Calculated properties

| formula | space group | system | functional | typical spacing from one vanadium atom to the closest other vanadium atom [Å] | typical shortest V–Si distance for each V atom [Å] | typical spacing from one silicon atom to the closest other silicon atom [Å] |
|---|---|---|---|---|---|---|
| VSi2 | P6222 | randomly placed V vacancies, 12.2 per 100 lattice sites, or 37% of the V sites | DFT (PBEsol) | 3.03 | 2.46 | 2.45 |